Calculated properties

According to HISS, Nb2BSb (P63/mmc) (with the lattice vectors of Nb2BAs) has a computed electronic band gap of 0.0 eV. At the r2SCAN level, dititanium carbide (P-31m) (with the lattice vectors of W2C) shows a computed electronic band gap of 0.0 eV. At the HSE06 level, Ga2AsSb (P3m1) shows a computed electronic band gap of 0.2 eV. Experimentally, GaAs0.5Sb0.5 (alloy, F-43m) has a band gap of 0.81 eV. According to HSE03, WZrC2 (P-6) (with the lattice vectors of WTiC2) has a computed electronic band gap of 0.0 eV. At the r2SCAN level, Sc2Se2Te (Immm) shows a computed electronic band gap of 1.0 eV. According to HSE06, HfAuCu (P4/nmm) has a computed electronic band gap of 0.0 eV. At the DD-RSH-CAM level, α-beryllia (biaxially strained by -1% in the (10-10) plane) shows a computed electronic band gap of 12.1 eV. When unstrained BeO (bromellite, P63mc) is measured, the band gap is 10.2 eV. At the evGW@r2SCAN level, Ge2STe (R-3m) (remark: doubtful) shows a computed electronic band gap of 0.2 eV. At the HSE06 level, CuAgZnTiS4 (I-4) shows a computed electronic band gap of 1.7 eV. At the r2SCAN-L level, MgSnNi2 (Fm-3m) shows a computed electronic band gap of 0.0 eV. At the HSE06 level, LaPtCuGa (R3m) shows a computed electronic band gap of 0.0 eV. At the DSH level, MgTe (F-43m) shows a computed electronic band gap of 3.7 eV. Experimentally, it has a band gap of 3.4 eV (zincblende, direct, low temperature). According to HSE06, ZnMg3SeTe3 (Pmm2) has a computed electronic band gap of 2.5 eV. At the DD-PBE0 level, ordered Mg0.8Zn0.2O (Immm) (biaxially strained by -1% in the (010) plane) shows a computed electronic band gap of 6.4 eV. According to AM05, K2BaTa2O7 (I4/mmm) has a computed electronic band gap of 2.1 eV. According to r2SCAN+D3(BJ), Sr2AuAs (R3m) has a computed electronic band gap of 0.4 eV. At the TASK level, 10H-zinc(II) sulfide (biaxially strained by -0.8% in the (0001) plane) shows a computed electronic band gap of 3.9 eV. As measured, unstrained ZnS (β, F-43m) has a band gap of 3.6 eV (0 K). At the PBE0 level, GaB4N3P2 (Imm2) shows a computed electronic band gap of 2.5 eV. At the HSE06 level, HfAu2 (P6/mmm) shows a computed electronic band gap of 0.0 eV. At the WC level, LaYO2 (R-3m) (at p = 4.5 GPa) shows a computed electronic band gap of 0.0 eV. At the PBEsol+DMFT level, CaMnAs (P4/nmm) shows a computed electronic band gap of 0.0 eV. According to HSE06, MgAl2GeO6 (R3) has a computed electronic band gap of 6.4 eV. According to rev-vdW-DF2, KHTe (P1) has a computed electronic band gap of 0.2 eV. According to HSE12s, CsAgBr2 (R-3m) has a computed electronic band gap of 3.7 eV. According to r2SCAN, YAg2Ga2 (Fmmm) has a computed electronic band gap of 0.0 eV. At the HSE06 level, Co2RhAl3 (P4/mmm) shows a computed electronic band gap of 0.0 eV. According to WC, IrPt5 (P4/mmm) has a computed electronic band gap of 0.0 eV. At the HISS level, AgIr2CuAl4 (P4mm) shows a computed electronic band gap of 0.0 eV. At the LC-ωPBE level, calcium disulphide (Immm) shows a computed electronic band gap of 6.4 eV. According to LDA, TiAl2Si2 (P-3m1) has a computed electronic band gap of 0.0 eV. According to r2SCANh, zincblende Si0.5Ge0.5 has a computed electronic band gap of 1.2 eV. Experiment gives Si0.5Ge0.5 (alloy, amorphous) an optical gap of 1.45 eV (film, hydrogenated a-Si,Ge:H, about 50 at.% Ge, glow discharge, Tauc plot). According to HSE12s, Ti2NbSe6 (R-3) has a computed electronic band gap of 0.0 eV.